First-principles data

When Tl2ThSnTe4 in P2/c is calculated with r²SCAN+rVV10, the min. optical phonon freq. (Γ point) is 29 1/cm and the maximum vibrational wavenumber is 151 1/cm.
When α-cristobalite SiO2 in P41212 is calculated with r²SCAN+rVV10, the min. optical phonon freq. (Γ point) is 65 1/cm and the top of the phonon spectrum at Γ with the LO–TO correction applied is 1238 1/cm.
We ran r²SCAN+rVV10 on lead iodide (PbI$_2$) in Pnma and found that its min. optical phonon freq. (Γ point) is 21 1/cm, its top of the phonon spectrum at Γ with the LO–TO correction applied is 120 1/cm and its average polar-mode frequency ⟨ω⟩ is 41 1/cm.
We ran r²SCAN+rVV10 on α-lead tin fluoride in P4/nmm and found that its min. optical phonon freq. (Γ point) is -29 1/cm and its top of the phonon spectrum at Γ with the LO–TO correction applied is 446 1/cm.